DFT results

| Formula | Symmetry | Theory | Remark | Mixing energy relative to SnN₂ and SnP₂ in the Pa-3 structure [meV per atom] |
|---|---|---|---|---|
| Sn₄P₇N | No. 146 | PBEsol | doubtful: the cell and its end members may not have kept one structure | 49.08 |